wurtzite GaN (space group P63mc), Sc on Ga's site next to a vacancy of Ga, charge -2, spin 1/2, about C1 symmetry, nucleus: Ga with 4 N at 1.92 to 1.96 Å, 1.92 Å from the atom with the most spin, the lower in isotropic coupling's size of 2 such
functional: PBEsol on HSE06 geometries
remark: the isotropic part lacks core polarization
A$_{iso}$(⁶⁹Ga): -78.3 MHz
⁶⁹Ga anisotropic hyperfine parameter b (A∥ = a + 2b): 1.20 MHz

zinc-blende GaAs (space group F-43m), Ga on As's site next to Ga on As's site, charge -1, spin 1/2, about C1 symmetry, nucleus: Ga with 3 As at 2.45 Å and 1 Ga at 2.55 Å, 2.55 Å from the atom with the most spin
functional: PBEsol on HSE06 geometries
remark: sensitive to the k-mesh; the isotropic part lacks core polarization
A$_{iso}$(⁶⁹Ga): 198 MHz
⁶⁹Ga anisotropic hyperfine parameter b (A∥ = a + 2b): 36.8 MHz